Simulation summary

TiN(111), with a full layer of O in the places of the next N, and H on one O in three, reaction O-H* + HfCl4 → O-HfCl3* + HCl (first ligand exchange), lateral cell area of 0.93 nm² by RPBE//r2SCAN+rVV10 (remark: not checked against measurements) => adsorption energy before reaction (negative if bound) 0.20 eV, reaction energy (from the separated reactants to the separated products) 0.01 eV, reaction energy (from the separated reactants to the adsorbed products, before desorption) -0.02 eV, desorption energy of the gaseous product 0.03 eV